DFT results

Within LDA, a nanosheet of CrAsSe<sub>4</sub> [P2/m, #10] (2-layer stack) is found to have a WF of 5.85 eV. Within r2SCAN, the (10-10) surface of Ti<sub>3</sub>CN<sub>2</sub> [P-3m1, #164] (5.2 Å thick film) (remark: doubtful: it includes the strain energy of another functional's geometry) is found to have a surface energy σ of 3.21 J m⁻². Within LDA, a neutral vacancy on the Al sublattice in 2H-AlN (simulation box of 36 atoms) is found to have a total magnetization of the cell of 3 μ_B and a max. atomic spin moment m<sub>s</sub> of 0.525 μ_B. A nanosheet of Ge<sub>2</sub>CO<sub>2</sub> [I-4m2, #119] (1 monolayer) was studied in PBE+D3(BJ) (remark: doubtful), where its directional harmonic mean hole mass ⟨1/m<sub>h</sub>*⟩⁻¹ equals 0.660 m_0. Within PBE, the (110) surface of MoB4 [Immm] (10.1 Å film) is found to have a WF of 5.02 eV. The (0001) surface of InMo<sub>3</sub>Te<sub>3</sub> [P6<sub>3</sub>/m, #176] (9.1 Å thick film) was studied in LDA (remark: doubtful: it includes the strain energy of another functional's geometry), where its surface energy σ equals 1.04 J m⁻². The (11-20) surface of Al<sub>2</sub>GaIn<sub>2</sub>As<sub>5</sub> [R3m, #160] (6.3 Å thick film) was studied in PBE, where its E<sub>vac</sub> − E<sub>VBM</sub> equals 5.13 eV. A sheet of alpha-SnO [P4/nmm] (1 layer) was studied in r²SCAN+D3(BJ), where its theoretical direct band gap equals 3.652 eV. Experimentally, bulk SnO (P4/nmm) has a smallest direct gap of 2.5 eV.